Simulation summary

Compound, Space group, Theory, Remark, Mixing energy relative to GaAs and GaP in the P63mc structure [meV atom⁻¹]
Ga4As3P, Cm, DFT (LDA), doubtful: it includes the strain energy of another functional's geometry, 5.960
ordered GaAs0.5P0.5, Cm, hybrid DFT (HSE06), doubtful: it includes the strain energy of another functional's geometry, 8.372